Calculated properties

1. PtAl7 in C2/m: PBEsol lowest optical phonon at the zone centre (negative if imaginary) 66.30 cm⁻¹, electron-phonon coupling constant λ 0.458, electrons' mean free path at 300 K 9.511 nm
2. BaAg2SiSe4 in I-42m: HSE06 lowest optical phonon at the zone centre (negative if imaginary) 17.40 cm⁻¹
3. ordered Cd0.5Zn0.5SnTe2 in C2/m: OFR2 (remark: doubtful: it includes the strain energy of another functional's geometry) formation energy -0.3 eV/atom
4. WCu2 in P6/mmm: HSE06 density of states within about 0.2 eV of the Fermi level 0.545 states/eV per atom, mean Fermi velocity 3.910 10⁵ m/s
5. ordered Ba0.5Ca0.5 in Fd-3m, on the lattice of BaSr: r²SCAN+SOC (remark: doubtful) mean Fermi velocity 2.383 10⁵ m/s
6. ordered Mg0.5Cd0.25Zn0.25S in R3m: r²SCAN+D3(BJ) electron effective mass 0.30 m_e
7. WCu5 in C2/m: PET-OMat-S (machine-learned potential) formation energy 0.4 eV/atom
8. CrGe2 in P6222: PBE0 theoretical smallest direct gap 1.953 eV
9. MnRe2FeB4 in Pm: HSE06 (remark: doubtful) energy of mixing from Mn3FeB4 and Re3FeB4 in the Pm structure -34.46 meV/atom
10. Ti3TaC in Pm-3m: r2SCAN (remark: without LO-TO splitting) highest zone-center phonon 597 cm-1
11. Al3PAs2 in I4/mmm: PBEsol lowest optical phonon at the zone centre (negative if imaginary) 50.05 cm⁻¹
12. GdScO2 in R-3m, at 12 GPa: r2SCAN magnetic moment 1.8 μB/atom